Simulation summary

Crystal	Space group	Theory	Remark	Result
MgZn2O3	Cm	GGA-PBEsol	-	directionally averaged hole effective mass (harmonic mean) 0.707 m_e
Na2MnCoO3	P212121, #19	PBE+U	-	net magnetization 0.00 μB/atom
TlAlPAs	P3m1, #156	PBE+D3	without LO-TO splitting	maximum zone-center phonon frequency (no LO-TO splitting) 365 cm-1
GeTiO4	F-43m, #216	LDA	-	theoretical E_g^dir 4.118 eV